DFT results

r2SCAN with spin–orbit coupling gives holes in the valence band of La2Zr2O5S2 (I4/mmm, no. 139) a highest power factor over relaxation time (300 K) of 6.1 ×10¹⁰ W/(m K² s), a highest power factor over relaxation time (600 K) of 22 ×10¹⁰ W/(m K² s) and a highest power factor over relaxation time (900 K) of 43 ×10¹⁰ W/(m K² s).

r2SCAN with spin–orbit coupling gives conduction electrons in La4YN5 (lanthanum yttrium nitride) (I4, no. 79) (remark: The undoped crystal's own electrons and holes change the coefficient by 10 μV/K or more up to 10¹⁸ per cm³ at 600 K and up to 10¹⁹ at 900 K, and the second set's often at heavier doping and lower temperature too. Those values hang on the gap, and on giving electrons and holes the same relaxation time. r2SCAN usually makes a gap too narrow. HSE06 gives these bands a gap of 0.92 eV) a highest power factor over relaxation time (300 K) of 3.3 ×10¹⁰ W/(m K² s), a highest power factor over relaxation time (600 K) of 8.8 ×10¹⁰ W/(m K² s) and a highest power factor over relaxation time (900 K) of 16 ×10¹⁰ W/(m K² s).

r2SCAN with spin–orbit coupling gives holes in the valence band of BaAuSeF (Cmme, no. 67) a highest power factor over relaxation time (with a coefficient of at least 100 microvolt per K, 600 K) of 10 ×10¹⁰ W/(m K² s) and a highest power factor over relaxation time (with a coefficient of at least 100 microvolt per K, 900 K) of 20 ×10¹⁰ W/(m K² s).

r2SCAN with spin–orbit coupling predicts that holes in the valence band of CsTeF5 (caesium pentafluorotellurate(IV)) (Pnma, no. 62) (remark: The holes are so heavy that they may hop rather than move in bands, which the calculation assumes) has a highest power factor over relaxation time (300 K) of 5.0 ×10¹⁰ W/(m K² s), a highest power factor over relaxation time (600 K) of 6.7 ×10¹⁰ W/(m K² s) and a highest power factor over relaxation time (900 K) of 7.6 ×10¹⁰ W/(m K² s).